Simulation summary

With r²SCAN+rVV10, we obtain for the LaRu$_2$(111) [Fd$\bar{3}$m]/Al(111) [Fm$\bar{3}$m] interface a work per unit area to separate the interface into two free surfaces of 3.25 J/m2, a shortest distance across the interface of 2.46 Å and an interfacial contact potential of -1.23 eV.
Calculations on Fm-3m NdTe(100) on P63/mmc Ru(0001) with r²SCAN+rVV10 yield a work per unit area to separate the interface into two free surfaces of 2.46 J/m2, a shortest distance across the interface of 2.71 Å and an interfacial contact potential of -2.18 eV.
Calculations on the LuMg(111) [Pm$\bar{3}$m]/MoSe$_2$(0001) [P6$_3$/mmc] interface with r²SCAN+rVV10 (remark: this method failed a lab check: work of separation) yield a work per unit area to separate the interface into two free surfaces of 1.24 J/m2.
With r²SCAN+rVV10, we obtain for the LiOH(001) [P4/nmm]/LiZnN(110) [F$\bar{4}$3m] interface, fit 2 a work per unit area to separate the interface into two free surfaces of 0.685 J/m2, a shortest distance across the interface of 1.52 Å and a dipole-induced potential shift at the interface of -2.19 eV.
Calculations on the Ag$_3$Sn(001) [Pmmn]/Sc$_3$InN(100) [Pm$\bar{3}$m] interface with r²SCAN+rVV10 yield a work per unit area to separate the interface into two free surfaces of 2.10 J/m2, a shortest distance across the interface of 2.62 Å and an interfacial contact potential of 0.996 eV.
With r²SCAN+rVV10, we obtain for the MoO$_2$(001) [P4$_2$/mnm]/CaHBr(001) [P4/nmm] interface, fit 2 (remark: this method failed a lab check: work of separation) a work per unit area to separate the interface into two free surfaces of 0.306 J/m2.
With r²SCAN+rVV10, we obtain for the CsCl(110) [Pm$\bar{3}$m]/ThNiSn(110) [F$\bar{4}$3m] interface a work per unit area to separate the interface into two free surfaces of 0.512 J/m2, a shortest distance across the interface of 2.53 Å and a dipole-induced potential shift at the interface of -2.50 eV.
Calculations on the Sc$_2$O$_2$S(0001) [P6$_3$/mmc]/RbNdSe$_2$(10$\bar{1}$4) [R$\bar{3}$m] interface with r²SCAN+rVV10 yield a work per unit area to separate the interface into two free surfaces of 0.560 J/m2, a shortest distance across the interface of 2.34 Å and a dipole-induced potential shift at the interface of 0.329 eV.
Calculations on P213 RhSi(100) on P2/c YTaO4(11-1) with r²SCAN+rVV10 (remark: this method failed a lab check: work of separation) yield a work per unit area to separate the interface into two free surfaces of 0.945 J/m2.
Calculations on the KAs(001) [P2$_1$2$_1$2$_1$]/Na$_2$S(110) [Fm$\bar{3}$m] interface, fit 2 with r²SCAN+rVV10 yield a work per unit area to separate the interface into two free surfaces of 0.399 J/m2, a shortest distance across the interface of 2.99 Å and a dipole-induced potential shift at the interface of -0.681 eV.
As measured, In on Al2O3 has a work of adhesion of 0.245 J/m² (liquid metal, at metal's melting point). With r²SCAN+rVV10, we obtain for In(101) on Al2O3(0001) (corundum structure) (remark: this method failed a lab check: a work of adhesion's change between two substrates) a reversible work per unit area to separate the interface into two free surfaces of 0.750 J/m2 and a work of adhesion (capped at twice the metal surface energy) of 0.746 J/m2.
Calculations on the NaErS$_2$(0001) [R$\bar{3}$m]/GaAs(111)B [F$\bar{4}$3m] interface, fit 3 with r²SCAN+rVV10 yield a work per unit area to separate the interface into two free surfaces of 0.801 J/m2, a shortest distance across the interface of 2.29 Å and a dipole-induced potential shift at the interface of -2.69 eV.
Calculations on P63/mmc TlInS2(0001) on Fd-3m Si(100), fit 2 with r²SCAN+rVV10 yield a work per unit area to separate the interface into two free surfaces of 0.714 J/m2, a shortest distance across the interface of 2.66 Å and a dipole-induced potential shift at the interface of -1.28 eV.
Calculations on P-3m1 ZrSe2(0001) on R-3c InF3(0001) with r²SCAN+rVV10 yield a work per unit area to separate the interface into two free surfaces of 0.267 J/m2, a shortest distance across the interface of 2.88 Å and a dipole-induced potential shift at the interface of -0.386 eV.
With r²SCAN+rVV10, we obtain for Pm-3m NbIr3(100) on Fm-3m Cu(100) a work per unit area to separate the interface into two free surfaces of 4.09 J/m2, a shortest distance across the interface of 2.44 Å and an interfacial contact potential of 0.383 eV.
With r²SCAN+rVV10, we obtain for the WN(10$\bar{1}$0) [P$\bar{6}$m2]/SnO$_2$(110) [P4$_2$/mnm] interface (remark: this method failed a lab check: work of separation) a work per unit area to separate the interface into two free surfaces of 1.66 J/m2.
With r²SCAN+rVV10, we obtain for the Tb$_2$O$_2$Te(101) [I4/mmm]/BaO(100) [Fm$\bar{3}$m] interface a work per unit area to separate the interface into two free surfaces of 1.28 J/m2, a shortest distance across the interface of 2.22 Å and a dipole-induced potential shift at the interface of 0.916 eV.
Calculations on the Cu(111) [Fm$\bar{3}$m]/CaSe(100) [Fm$\bar{3}$m] interface with r²SCAN+rVV10 (remark: this method failed a lab check: work of separation) yield a work per unit area to separate the interface into two free surfaces of 0.967 J/m2.
With r²SCAN+rVV10, we obtain for the Cu$_3$Au(111) [Pm$\bar{3}$m]/W(111) [Im$\bar{3}$m] interface, fit 3 a work per unit area to separate the interface into two free surfaces of 3.68 J/m2, a shortest distance across the interface of 2.47 Å and an interfacial contact potential of 0.811 eV.
With r²SCAN+rVV10, we obtain for the Cu$_2$CdSnTe$_4$(101) [I$\bar{4}$2m]/ZrO$_2$(111) [Fm$\bar{3}$m] interface a work per unit area to separate the interface into two free surfaces of 0.577 J/m2, a shortest distance across the interface of 2.08 Å and a dipole-induced potential shift at the interface of 0.915 eV.
Calculations on the Pt$_2$Ge$_3$(100) [Pnma]/SrMg$_2$N$_2$(0001) [P$\bar{3}$m1] interface with r²SCAN+rVV10 (remark: this method failed a lab check: work of separation) yield a work per unit area to separate the interface into two free surfaces of 1.86 J/m2.
With r²SCAN+rVV10, we obtain for Pm-3m SrTiO3(100) on Fm-3m RbF(100), fit 2 a work per unit area to separate the interface into two free surfaces of 0.579 J/m2, a shortest distance across the interface of 1.95 Å and a dipole-induced potential shift at the interface of 2.18 eV.
Calculations on the HfTe$_3$(001) [P2$_1$/m]/Rh(100) [Fm$\bar{3}$m] interface, fit 3 with r²SCAN+rVV10 yield a work per unit area to separate the interface into two free surfaces of 2.35 J/m2, a shortest distance across the interface of 2.55 Å and an interfacial contact potential of -0.313 eV.
Calculations on cubic HfN(100)/tetragonal Cu2ZnGeS4(001) with r²SCAN+rVV10 (remark: this method failed a lab check: work of separation) yield a work per unit area to separate the interface into two free surfaces of 1.68 J/m2.